NaCdP (P63mc), In substituting for Cd, 1 in 8
functional: PBE
calculated HOMO-LUMO gap: 0.000 eV

orthorhombic ordered Li2MgSi0.5Sn0.5 (Cmm2), Sb incorporated on the Sn sublattice, 1 in 4
functional: RPBE
calculated HOMO-LUMO gap: 0.000 eV

MgI2O6 (P21), F substituting for O (site 1 of 6), 8.33% F
functional: HSE03
calculated HOMO-LUMO gap: 1.654 eV
total magnetization of the cell: 1 Bohr magnetons
max. atomic spin moment ms: 0.411 Bohr magnetons

rhombohedral ordered Cd0.5Hg0.5Te (R3m), In incorporated on the Cd sublattice, 14.3% In
functional: PBE
calculated HOMO-LUMO gap: 0.000 eV

monoclinic ordered PbZr0.6Ti0.4O3 (Cm), Ga incorporated on the Pb sublattice (site 3 of 5), 1 in 5
functional: r²SCANh
calculated HOMO-LUMO gap: 1.666 eV
total magnetization of the cell: 1 Bohr magnetons
max. atomic spin moment ms: 0.156 Bohr magnetons

cubic HgTe (mercury telluride) (F-43m), Sb incorporated on the Te sublattice, 6.25% Sb
functional: PBE
calculated HOMO-LUMO gap: 0.000 eV

rhombohedral Sb2S3 (antimony trisulfide) (R-3m), I incorporated on the S sublattice (3-fold site), 1 in 21
functional: r²SCAN+D4
calculated HOMO-LUMO gap: 0.000 eV

rhombohedral Al1 In1 S4 Zn1 (R3m), Ga incorporated on the In sublattice, 1 in 4
functional: HSE06@PBE
calculated HOMO-LUMO gap: 2.171 eV

hexagonal Bi1 Na6 P1 (P-6m2), neutral Na monovacancy (3-fold site), 24-atom cell
functional: PBE+D3(BJ)
remark: doubtful: the moment doesn't fit the electron count, so bands are partly filled on this k-mesh
calculated HOMO-LUMO gap: 0.000 eV

monoclinic ordered Ta0.5Nb0.5As0.25P0.75 (Cm), Hf incorporated on the Nb sublattice (site 1 of 2), 25% Hf
functional: LDA
calculated HOMO-LUMO gap: 0.000 eV

In3GaAl2Sb6 (P-4m2), Sn substituting for In (site 1 of 2), 1 in 6
functional: PBEsol
calculated HOMO-LUMO gap: 0.000 eV

trigonal Hf3 S4 Se2 (P-3m1), neutral S monovacancy (site 2 of 2), 36-atom cell
functional: PBE+D3(BJ)
remark: doubtful: the moment doesn't fit the electron count, so bands are partly filled on this k-mesh
calculated HOMO-LUMO gap: 0.000 eV

rhombohedral B6P (boron subphosphide) (R-3m), neutral P monovacancy, 28-atom cell
functional: HSE06@PBE
calculated HOMO-LUMO gap: 0.626 eV
total magnetization of the cell: 1.001 Bohr magnetons
max. atomic spin moment ms: 0.239 Bohr magnetons

Ge2SbAlTe5 (P3m1), neutral F interstitial, 36-atom cell
functional: rev-vdW-DF2
remark: doubtful: the moment doesn't fit the electron count, so bands are partly filled on this k-mesh
calculated HOMO-LUMO gap: 0.000 eV

tetragonal ordered W0.5Mo0.5O3 (P4mm)
functional: PBEsol
calculated HOMO-LUMO gap: 0.151 eV

rhombohedral Pb1 S1 Sn1 Te1 (R3m), Ga incorporated on the Pb sublattice, 1 in 7
functional: LDA
calculated HOMO-LUMO gap: 0.000 eV

hexagonal S2 Sc1 Tl1 (P63/mmc), Sn incorporated on the Sc sublattice, under +1% of biaxial strain in the (0001) plane, 1 in 8
functional: r²SCAN
remark: doubtful: the moment doesn't fit the electron count, so bands are partly filled on this k-mesh
calculated HOMO-LUMO gap: 0.000 eV

tetragonal ordered AlSb0.5As0.5 (P-4m2), neutral As monovacancy, 32-atom cell
functional: PBEsol
calculated HOMO-LUMO gap: 0.000 eV

trigonal ordered W0.5Mo0.5S0.5Se1.5 (P3m1), neutral Mo monovacancy, 24-atom cell
functional: vdW-DF
calculated HOMO-LUMO gap: 0.000 eV

hexagonal Mo1 S4 Sn1 (P-6m2), In incorporated on the Sn sublattice, 25% In
functional: PBE+D3(BJ)
calculated HOMO-LUMO gap: 0.000 eV

monoclinic ordered MoS0.25Se0.25Te1.5 (Pm), Fe incorporated on the Mo sublattice (site 1 of 4), 1 in 8
functional: rev-vdW-DF2
calculated HOMO-LUMO gap: 0.000 eV

GaAl2PAs2 (P3m1), neutral As vacancy (next to 1 Al and 3 Ga), 24-atom cell
functional: PBE
remark: doubtful
calculated HOMO-LUMO gap: 0.000 eV

orthorhombic Al1 Nb1 O6 Pb2 (Pmm2), N incorporated on the O sublattice (site 4 of 5), 16.7% N
functional: PBEsol
calculated HOMO-LUMO gap: 0.000 eV

orthorhombic ordered Sn0.5Ge0.5O2 (Cmmm), Al incorporated on the Ge sublattice, 1 in 4
functional: HSEsol
remark: doubtful: the step to a band edge, which was taken from another method's bands, may not hold here
calculated HOMO-LUMO gap: 0.000 eV